We ran AM05 on NbVC (#65) and found that its density of states within about 0.2 eV of the Fermi level is 0.637 states/eV per atom.
When boron antimonide (#166) is calculated with r²SCAN, the density of states within about 0.2 eV of the Fermi level is 0.040 states/eV per atom.
When TaTiPd2 (P4mm) is calculated with vdW-DF3-opt1, the density of states within about 0.2 eV of the Fermi level is 0.474 states/eV per atom and the mean Fermi velocity is 4.114 10⁵ m/s.
When Ru2O2IBr3 (P1) is calculated with TM, the density of states within about 0.2 eV of the Fermi level is 0.330 states/eV per atom.
When BaSi2 (P6/mmm) is calculated with BEEF-vdW, the density of states within about 0.2 eV of the Fermi level is 0.629 states/eV per atom and the mean Fermi velocity is 5.442 10⁵ m/s.
When YHfN (P-6m2) is calculated with DFT-LDA, the density of states within about 0.2 eV of the Fermi level is 0.410 states/eV per atom.
We ran DFT-LDA on Ti₂ZrC₃ (#71) and found that its density of states within about 0.2 eV of the Fermi level is 0.153 states/eV per atom.
We ran WC on AlCu (#191) (uniaxial [11̄00] strain of -1.2%) and found that its density of states within about 0.2 eV of the Fermi level is 0.306 states/eV per atom.